Within AM05, cesium hexafluoroiodate(V) (No. 148) is found to have an electron band mass of 2.56 m₀.
Ir4Ti4Zr5(110) surface (No. 87) (thickness t = 7.5 Å) was studied in HSE06, where its calculated band gap equals 0.00 eV.
A Zn dopant on a Ni site (site 4 of 4) in Al6CoNi4Rh (No. 25) (site fraction 1/8) was studied in HSE06 (remark: doubtful), where its substitution energy equals 1.89 eV.
Within HISS, CaLaSe2 (No. 141) is found to have an electronic DOS in a window of about ±0.2 eV centered on the Fermi energy of 0.327 states/eV per atom.
A Mn dopant on a Cu site in CuInSiTe4 (No. 82) (site fraction 1/5) was studied in LDA (remark: doubtful: the moment doesn't fit the electron count, so bands are partly filled on this k-mesh), where its net μ_spin per cell equals 4.739 μ_B and its largest single-site spin moment (m_max) equals 4.525 μ_B.
Al6CrFe4 (No. 71) was studied in PBEsol, where its V/N equals 12.9 Å³/atom.
Within r2SCAN, the (010) surface of YPtAl (Pnma) (8.7 Å film) is found to have a work function of 3.95 eV.
InAlAsSb (P3m1) was studied in SevenNet-l3i5 (machine-learned potential), where its bulk modulus equals 49 GPa.